Simulation summary

With DFT (PBEsol), we obtain for TaCoAg₂Al₄ (P4/mmm, tetragonal) an E_f of -0.13 eV atom⁻¹.
With DFT (LDA), we obtain for AlBr₂I (C2/m, monoclinic) (remark: doubtful: it includes the strain energy of another functional's geometry) an E_f of -1.31 eV atom⁻¹.
Calculations on SrCa4MgO6 (C2/m) with DFT (PBEsol) yield an E_f of -2.91 eV atom⁻¹.
Calculations on Hf₃Co₂Ag₃ (P6̄2m, hexagonal) with hybrid DFT (HSE06) (remark: doubtful: it includes the strain energy of another functional's geometry) yield an E_f of -0.07 eV atom⁻¹.
Calculations on LaScO3 (Imma) with WC (remark: doubtful: it includes the strain energy of another functional's geometry) yield an E_f of -3.72 eV atom⁻¹.
With SevenNet-0 (machine-learned potential), we obtain for CaPb₂S₃ (P3̄m1, trigonal) an E_f of -1.06 eV atom⁻¹.
With DFT (r2SCAN), we obtain for Cd₃Se₂S (Pm, monoclinic) an E_f of -0.76 eV atom⁻¹.
With hybrid DFT (HSE06), we obtain for CaMgAl₄ (F4̄3m, cubic) an E_f of -0.14 eV atom⁻¹.
Calculations on Sr₂Ni₄Si₃ (I4̄m2, tetragonal) with DFT (r2SCAN) yield an E_f of -0.34 eV atom⁻¹.
Calculations on AgAlSeSO₈ (C2/m, monoclinic) (C2/m chemical order, 100% hetero-pairs) with hybrid DFT (HSE06) yield an E_f of -1.42 eV atom⁻¹.
Calculations on HfZrSiO6 (P3m1) with r²SCAN+rVV10 (remark: doubtful: it includes the strain energy of another functional's geometry) yield an E_f of -3.14 eV atom⁻¹.
With DFT (PBEsol), we obtain for RuNi3Ti3Al (R3m) an E_f of -0.32 eV atom⁻¹.
Calculations on EuAgAl3 (I4mm) with DFT (r2SCAN) yield an E_f of -0.37 eV atom⁻¹.
With WC, we obtain for CaGaSbS (R3m, rhombohedral) (remark: doubtful: it includes the strain energy of another functional's geometry) an E_f of -0.94 eV atom⁻¹.
With DFT (r2SCAN), we obtain for Mn₃Pd₄In (I4/mmm, tetragonal) (remark: not the ground state) an E_f of -0.53 eV atom⁻¹.
With vdW-DF2, we obtain for ZrNi₂In₃ (P6/mmm, hexagonal) an E_f of 0.18 eV atom⁻¹.
With SevenNet-0 (machine-learned potential), we obtain for Gd2Pt5Si2 (P4/mmm) an E_f of -1.06 eV atom⁻¹.
With SevenNet-l3i5 (machine-learned potential), we obtain for ordered TaW₀.₅Mo₀.₅Co₄ (P3m1, trigonal) an E_f of -0.15 eV atom⁻¹.
With DFT (LDA), we obtain for half-Heusler NbIrGe an E_f of -0.62 eV atom⁻¹.
Calculations on RbCuGe₂ (P4₂/mmc, tetragonal) with AM05 yield an E_f of 0.57 eV atom⁻¹.
With SG4, we obtain for CaInSn (P6₃/mmc, hexagonal) an E_f of -0.47 eV atom⁻¹.
With SevenNet-0 (machine-learned potential), we obtain for Fe₇Ni (I4/mmm, tetragonal) an E_f of -0.02 eV atom⁻¹.
With DFT (LDA), we obtain for Cs₂Cd₂SbBi (P4mm, tetragonal) an E_f of -0.40 eV atom⁻¹.
With optPBE-vdW, we obtain for Co₂PdFe₂ (C2/m, monoclinic) (remark: doubtful: it includes the strain energy of another functional's geometry) an E_f of 0.05 eV atom⁻¹.
With r²SCAN+D3(BJ), we obtain for C₆H₁₈B₃Cl₆N₃Pb₃ (R3c, rhombohedral) an E_f of -0.45 eV atom⁻¹.
With PET-OMat-S (machine-learned potential), we obtain for Pd₃Ag₆Sn₂Bi (P3m1, trigonal) an E_f of -0.13 eV atom⁻¹.
Calculations on ordered W₀.₅Mo₀.₅O₂ (Amm2, orthorhombic) with TM (remark: doubtful: it includes the strain energy of another functional's geometry) yield an E_f of -1.93 eV atom⁻¹.
With DFT (PBEsol), we obtain for Sr3MgO4 (Pm-3m) an E_f of -2.61 eV atom⁻¹.
With DFT (PBEsol), we obtain for Ca2TlGaN2 (P4mm) an E_f of -0.64 eV atom⁻¹.
Calculations on VRhAu (I4mm, tetragonal) with DFT (r2SCAN) yield an E_f of -0.20 eV atom⁻¹.
With DFT (PBEsol), we obtain for YCo₂Ge₂ (I4/mmm, tetragonal) an E_f of -0.66 eV atom⁻¹.
With PET-MAD-S 1.6 (machine-learned potential), we obtain for ordered HgSn₀.₅Ge₀.₅As₁.₅P₀.₅ (P1, triclinic) an E_f of -0.02 eV atom⁻¹.